First-principles data

PET-MAD-S 1.6 (machine-learned potential) predicts that La2Cu2GeSn (No. 187) (remark: without LO-TO splitting) has an ω_max(Γ) of 204 cm⁻¹.